Computed values

* HCOO adsorbed on Ru(0001) precovered with 1.9 chd per nm², 1.59 nm² cell, chd: 1,3-cyclohexadiene: rev-vdW-DF2 (remark: this method missed its lab check on clean surfaces) E_f [H2O(g)/CH4(g)/H2(g) reference] 0.59 eV